Calculated properties

At the r²SCAN-D4/SMD//B3LYP-D4 with no outer waters level, the aqueous conversion of [TiOCl2(H2O)3] (distorted octahedral, singlet) to [TiOCl2(H2O)2] (square pyramidal, singlet) (balanced by liquid water) (remark: not checked against measurements; a structure keeps a stray imaginary mode) shows a standard Gibbs energy difference (products − reactants) at 25 °C of 4.8 kJ mol⁻¹.
At the ωB97M-V/SMD//B3LYP-D4 with no outer waters level, the aqueous conversion of [Cu(C2H4NO2)(H2O)] (distorted T-shaped, singlet, ligand bound by 1 amine N and 1 carboxyl O) to [Cu(C2H4NO2)(H2O)3] (seesaw, singlet, ligand bound by 1 amine N) (balanced by liquid water; ligand, in any protonation state: glycinate) (remark: not checked against measurements) shows a standard Gibbs energy difference (products − reactants) at 25 °C of 24.8 kJ mol⁻¹.
According to r²SCAN-D4/SMD//B3LYP-D4 with no outer waters, the aqueous conversion of [Ni(C6H4O2)2(H2O)2]²⁻ (octahedral, triplet, ligand bound by 4 phenolic O) to [Ni(C6H4O2)2]²⁻ (square planar, singlet, ligand bound by 4 phenolic O) (balanced by liquid water; ligand, in any protonation state: catecholate) (remark: not checked against measurements) has a standard Gibbs energy difference (products − reactants) at 25 °C of -2.2 kJ mol⁻¹.
At the PBE0-D3(BJ)/SMD//B3LYP-D4 with no outer waters level, the conversion of singlet octahedral [AlF(OH)(H2O)4]⁺ to singlet trigonal bipyramidal [AlF(OH)(H2O)3]⁺ in aqueous solution (balanced by liquid water) (remark: not checked against measurements) shows a standard Gibbs energy difference (products − reactants) at 25 °C of 7.5 kJ mol⁻¹.
At the LC-ωPBE-D3(BJ)/SMD//B3LYP-D4 with no outer waters level, the aqueous conversion of [Co(O2)(H2O)5]⁺ (octahedral, quintet, ligand bound by 1 O) to [Co(O2)(H2O)4]⁺ (trigonal bipyramidal, quintet, ligand bound by 1 O) (balanced by liquid water; ligand, in any protonation state: peroxide) (remark: not checked against measurements; a ligand is largely a radical, so the oxidation state is only formal) shows a standard Gibbs energy difference (products − reactants) at 25 °C of 15.7 kJ mol⁻¹.
According to r²SCAN-D4/SMD//B3LYP-D4 with no outer waters, [Hf(NH3)(OH)4(H2O)](aq) (distorted O_h, singlet) → [Hf(NH3)(OH)4](aq) (TBP, singlet) (balanced by liquid water) (remark: not checked against measurements) has a standard Gibbs energy difference (products − reactants) at 25 °C of 11.9 kJ mol⁻¹.
At the ωB97M-V/SMD//B3LYP-D4 with no outer waters level, the aqueous conversion of [Ti(H3SiO4)(OH)5]²⁻ (octahedral, singlet, ligand bound by 1 O, protonated at O ×3) to [TiO(H3SiO4)(OH)3]²⁻ (square pyramidal, singlet, ligand bound by 1 O, protonated at O ×3) (balanced by liquid water; ligand, in any protonation state: silicate) (remark: not checked against measurements) shows a standard Gibbs energy difference (products − reactants) at 25 °C of -17.9 kJ mol⁻¹.
At the r²SCAN-D4/SMD//B3LYP-D4 with no outer waters level, the aqueous conversion of [TiO(CH4N2O)(OH)2(H2O)2] (distorted octahedral, singlet, ligand bound by 1 carbonyl O) to [Ti(CH4N2O)(OH)4] (trigonal bipyramidal, singlet, ligand bound by 1 carbonyl O) (balanced by liquid water; ligand, in any protonation state: urea) (remark: not checked against measurements) shows a standard Gibbs energy difference (products − reactants) at 25 °C of -14.5 kJ mol⁻¹.
At the r²SCAN-D4/SMD//B3LYP-D4 with no outer waters level, the aqueous conversion of [Ce(C2H5NO2)(OH)(H2O)5]³⁺ (distorted dodecahedral, singlet, ligand bound by 2 carboxyl O, protonated at amine N) to [Ce(C2H5NO2)(OH)(H2O)6]³⁺ (tricapped trigonal prismatic, singlet, ligand bound by 2 carboxyl O, protonated at amine N) (balanced by liquid water; ligand, in any protonation state: glycinate) (remark: not checked against measurements) shows a standard Gibbs energy difference (products − reactants) at 25 °C of 0.7 kJ mol⁻¹.
At the ωB97M-V/SMD//B3LYP-D4 with 12 explicit outer waters and a learned potential's vibrations level, the aqueous conversion of [Ta(C2H4O2)(OH)3(H2O)] (octahedral, singlet, ligand bound by 2 alcohol O) to [Ta(C2H4O2)(OH)3(H2O)2] (pentagonal bipyramidal, singlet, ligand bound by 2 alcohol O) (balanced by liquid water; ligand, in any protonation state: ethylene glycol) (remark: not checked against measurements; unsure by about 10 kJ/mol) shows a standard Gibbs energy difference (products − reactants) at 25 °C of 35.0 kJ mol⁻¹.
According to r²SCAN-D4/SMD//B3LYP-D4 with no outer waters, the aqueous conversion of [Ta(C3H2O4)(C3H3O4)(OH)2(H2O)] (distorted octahedral, singlet, ligand bound by 3 carboxyl O, protonated at carboxyl O) to [Ta(C3H2O4)(C3H3O4)(OH)2] (octahedral, singlet, ligand bound by 4 carboxyl O, protonated at carboxyl O) (balanced by liquid water; ligand, in any protonation state: malonate) (remark: not checked against measurements) has a standard Gibbs energy difference (products − reactants) at 25 °C of -12.8 kJ mol⁻¹.
According to ωB97M-V/SMD//B3LYP-D4 with no outer waters, the aqueous conversion of [Sn(H3SiO4)(OH)3(H2O)2] (distorted octahedral, singlet, ligand bound by 1 O, protonated at O ×3) to [Sn(H3SiO4)(OH)3(H2O)] (trigonal bipyramidal, singlet, ligand bound by 1 O, protonated at O ×3) (balanced by liquid water; ligand, in any protonation state: silicate) (remark: not checked against measurements) has a standard Gibbs energy difference (products − reactants) at 25 °C of 9.0 kJ mol⁻¹.